First-principles data

DFT-r2SCAN gives Cd3ZnSe4 [P-43m] a magnetization M of 0.00 μ_B/atom.

DFT-r2SCAN gives the (101) surface of tetragonal Co5Ge2B [I4/mcm] a work function φ of 4.72 eV.

DFT-r2SCAN predicts that trigonal LiGaAl2SnAs4 [P3m1] has a crystallographic density Dx of 4.31 g/cc and a cohesive energy per atom of 3.41 eV atom⁻¹.

DFT-r2SCAN gives monoclinic Cu5MgGe2O8 [C2/m] (remark: the magnetic order is undecided) a magnetization M of 0.06 μ_B/atom.

r²SCAN+rVV10 predicts that tetragonal CdIn2SiAs4 [I-42m] has a formation enthalpy of -0.27 eV atom⁻¹.

HSE06+D3 gives rhombohedral AlSeBr [R3m] a formation enthalpy of -1.08 eV atom⁻¹.

r²SCAN, harmonic gives Sc4TiO8 [Amm2] a r2SCAN frequency of the lowest optical mode at Γ (negative values denote imaginary frequencies) of 60 cm^-1, a r2SCAN maximum zone-center phonon frequency without the nonanalytic correction of 721 cm^-1, an ω_min at cell-doubling q-points (r2SCAN, negative if imaginary) of 21 cm^-1, a max. imag. phonon freq. (r2SCAN, listed as negative, 0 if none) of 0 cm^-1, a highest frequency in the r²SCAN phonon dispersion of 820 cm^-1 and an avg. phonon freq. (DFT, r2SCAN) of 382 cm^-1.

DFT-r2SCAN gives DyYO2S [P3m1] (temperature: 300) a κL along the highest-κ direction at room temperature (r2SCAN, BTE) of 16.08 W/(m K), a κL (avg., isotopically pure, 300 K, r2SCAN-BTE) of 14.30 W/(m K), a four-phonon contribution to the total scattering rate of heat-carrying phonons at room temperature (BTE, r2SCAN) of 4.0 %, a mean free path above which phonons carry half of the heat at room temperature (Boltzmann transport, r²SCAN) of 70.2 nm, an a-axis lattice thermal conductivity at room temperature (r2SCAN, phonon BTE) of 16.08 W/(m K) and a lattice thermal conductivity along the b axis at room temperature (BTE, r2SCAN) of 16.08 W/(m K).

an optimally tuned hybrid (PBE-based) predicts that orthorhombic CsSnBi [Pnma] has an optimally tuned short-range exact-exchange fraction of 33.1 % and a ⟨r²⟩ − ⟨r⟩² of the Wannier function used for tuning of 7.52 Å².

DFT-r2SCAN predicts that orthorhombic KAg5Si3O9 [P212121] has a formation enthalpy of -1.71 eV atom⁻¹.

DFT-r2SCAN gives the (10-10) surface of hexagonal PtBe4Al [P63mc] a surface energy per unit area of 1.57 J/m².

perturbation theory (r²SCAN) gives tetragonal Ag2InGaTe4 [I-4] (temperature: 600, bands: hse06, carriers: holes, doping: 19) a clamped-ion permittivity ε∞ used for AMSET transport calculations of 9.9.

DFT-r2SCAN predicts that rhombohedral Sr7LaPt2 [R-3m] has an intermediate-to-maximum principal plasma frequency ratio of 1, an integrated solar absorptance A_sol of an optically flat surface of 46 %, a visible light transmission (VLT) at 10 nm film thickness of 54 %, a Q_LSP (−ε′/ε″) at 633 nm of 0.64, a reflectance R at λ = 633 nm of 56 % and an absolute reflectance anisotropy between polarizations at 633 nm of 2 points.

r²SCAN+U predicts that tetragonal CrIr2O6 [P42/mnm] has a formation enthalpy of -1.42 eV atom⁻¹.

Boltzmann equation in r²SCAN+rVV10, with Nb's mass set to 50.9 predicts that Ru2NbIn [Fm-3m] (temperature: 300, mass of: Nb, mass: 50.9) (remark: without scattering by electrons) has a Tr(κph)/3 at room temperature from the phonon Boltzmann equation at the r2SCAN level, with one atomic species assigned a different mass of 18.86 W/(m K), a phonon thermal conductivity κph in the highest-κ direction at room temperature, from the Boltzmann equation with r2SCAN and a modified mass for one element of 18.86 W/(m K), a smallest principal component of the lattice thermal conductivity tensor at room temperature from the Boltzmann transport equation with r²SCAN and a modified mass for one element of 18.86 W/(m K), a ratio of maximum to minimum directional lattice thermal conductivity at room temperature from the Boltzmann transport equation with r2SCAN and an altered atomic mass for one element of 1.00, a direction-averaged κL at room temperature without isotope scattering (r2SCAN phonon BTE, modified atomic mass for one element) of 20.88 W/(m K) and an a-axis lattice thermal conductivity κ_lat at room temperature with mass substitution on one element (r2SCAN, phonon BTE) of 18.86 W/(m K).

DFT-r2SCAN predicts that hexagonal ReSi (rhenium monosilicide) [P-6m2] has a magnetization M of 0.00 μ_B/atom.